[r²SCAN] cubic Al2Pt [Fm-3m], Os_Pt center (remark: not checked against measurements): solution energy of Os relative to bulk Os and bulk Pt = 2.26 eV
[r2SCAN+rVV10] Si-rich hydrogenated amorphous silicon nitride (a-SiN:H, 13 at.% H, Si52N56H16 supercell), one NH3 molecule, at one cell's lowest site, centred 2.31 Å from the nearest atom of the undisturbed glass, closest contact N to Si 1.99 Å (remark: not checked against measurements; the glass is a bond-switching model; for the intact gas, which may also react with the glass): E(host + dissolved gas) − E(host) − E(free gas) = -0.96 eV, change in zero-point energy on dissolution = 0.16 eV
[RPBE on r2SCAN geometries] orthorhombic NiSi [Pnma], Be_Ni center (remark: not checked against measurements): solution energy of Be relative to bulk Be and bulk Ni = 1.84 eV
[RPBE on r2SCAN geometries] cubic AlRu [Pm-3m], Bi_Ru center, rich limits set by the pure elements or spontaneous vacancies, ignoring other compounds (remark: not checked against measurements; may not be converged with the cell's size): heat of solution of bulk bismuth at the Ru-rich limit = 2.72 eV, heat of solution of bulk bismuth at the Al-rich limit = 1.45 eV
[r²SCAN] Ge atom dissolved interstitially in amorphous Zr2Al2O7, charge +4, Fermi level at mid-gap, mean over cells' lowest sites (remark: not checked against measurements; a learned potential made the glass): solution energy referenced to bulk Ge = 1.40 eV, incorporation energy relative to an isolated Ge atom = -2.48 eV
[r²SCAN] cubic RuSi [Pm-3m], Al_Si center, rich limits set by the pure elements or spontaneous vacancies, ignoring other compounds (remark: not checked against measurements): heat of solution of bulk aluminum at the Ru-rich limit = -1.16 eV, heat of solution of bulk aluminum at the Si-rich limit = -0.89 eV
[optB86b-vdW on r2SCAN geometries] NbB2 [P6/mmm], Mn on B's site (remark: not checked against measurements): solution energy of Mn relative to bulk Mn and bulk B = 1.76 eV
[PBEsol on r2SCAN geometries] tetragonal MoSi2 [I4/mmm], Rh_Si center, rich limits set by the pure elements or spontaneous vacancies, ignoring other compounds (remark: not checked against measurements; may not be converged with the cell's size): heat of solution of bulk rhodium at the Mo-rich limit = 1.79 eV, heat of solution of bulk rhodium at the Si-rich limit = 2.69 eV
[r²SCAN] orthorhombic ZrSi2 [Cmcm], Cr_Si center, the lowest of the inequivalent sites (remark: not checked against measurements): solution energy of Cr relative to bulk Cr and bulk Si = 1.16 eV
[PBEsol on r2SCAN geometries] interstitial Ti atom in organosilicate glass (SiCOH) with 25% CH2 bridges, charge +2, Fermi level at mid-gap, mean over cells' lowest sites (remark: not checked against measurements; the glass is a bond-switching model): solution energy referenced to bulk Ti = 3.29 eV, incorporation energy relative to an isolated Ti atom = -2.53 eV
[r²SCAN] cubic AlMo3 [Pm-3n], Re_Mo center, rich limits set by the pure elements or spontaneous vacancies, ignoring other compounds (remark: not checked against measurements): heat of solution of bulk rhenium at the Mo-rich limit = 0.03 eV, heat of solution of bulk rhenium at the Al-rich limit = -0.31 eV
[r²SCAN] Ru atom dissolved interstitially in amorphous ZrSiO4, charge +2, Fermi level at mid-gap, mean over cells' lowest sites (remark: not checked against measurements; a learned potential made the glass): solution energy referenced to bulk Ru = 2.66 eV, incorporation energy relative to an isolated Ru atom = -3.61 eV
[optB86b-vdW on r2SCAN geometries] TiN [Fm-3m], interstitial Nb (remark: not checked against measurements; it pushes an atom of Ti off its site): solution energy of Nb relative to bulk Nb = 9.88 eV
[r²SCAN] orthorhombic MoN [Pnma], Hf_Mo center (remark: not checked against measurements; the perfect host can distort, which makes this less sure): solution energy of Hf relative to bulk Hf and bulk Mo = -1.94 eV
[HSE06 on r2SCAN geometries] Ru atom dissolved interstitially in amorphous MgAl2O4, charge 0, mean over cells' lowest sites (remark: not checked against measurements; a learned potential made the glass): incorporation energy relative to an isolated Ru atom = -1.44 eV
[PBEsol on r2SCAN geometries] tetragonal Al3Ru2 [I4/mmm], Co_Al center, the lowest of the inequivalent sites (remark: not checked against measurements): solution energy of Co relative to bulk Co and bulk Al = 1.94 eV